[PBEsol+D3(BJ)] AuCsSe2Te (space group C2/c): energy of formation = -0.42 eV per atom
[HSE06 hybrid DFT] K2PdS3 (space group C2/m): density = 3.314 g/cm³, mean distance to the nearest neighbour = 2.623 Å, lattice constant a = 6.756 Å, lattice constant b = 11.77 Å, lattice constant c = 7.492 Å, β of the conventional cell = 109.1 °